DFT results

crystal	symmetry	theory	electronic density of states near the Fermi level (within about 0.4 eV) [states/eV per atom]	mixing enthalpy with respect to I-42m BaCu2InS4 and I-42m BaCu2InSe4 [meV/atom]
monoclinic BaCu2InSe3S	Cm, monoclinic	PBEsol	0.314	3.662